- ordered CdSn0.5Ge0.5N2 (I-4), fixed Zn2SnGeN4 cell: r2SCAN meta-GGA mean distance to the nearest neighbour 1.903 Å, mean distance from the Cd site to its 4 nearest neighbours 2.136 Å
- CdPb5S2Se4 (P1), fixed CdHg5S2Se4 cell: r2SCAN meta-GGA mean distance to the nearest neighbour 2.726 Å, mean distance from the Pb site to its 4 nearest neighbours 2.908 Å
- Hf2Sn (I4/mmm), fixed Ti2Sn cell: r2SCAN meta-GGA mean distance to the nearest neighbour 2.871 Å, mean distance from the Hf site to its 14 nearest neighbours 3.073 Å
- Pb4GeS4Se (R3m), fixed Pb4SnS4Se cell: HSE06 hybrid DFT mean distance to the nearest neighbour 2.866 Å, mean distance from the Ge site to its 6 nearest neighbours 2.875 Å